DFT results

Q: What does r2SCAN give for PtRu<sub>2</sub>Y<sub>5</sub> (space group I4/mcm, no. 140)?
A: The log-log slope of magnetic moment versus volume is 7.10 and the bulk modulus of elasticity is 72.1 GPa.

Task: estimate the r2SCAN result for As<sub>2</sub>Pt<sub>5</sub>Sr (space group Immm, no. 71).
Answer: mean imaginary part of the interband dielectric function from 800 to 2500 nm 33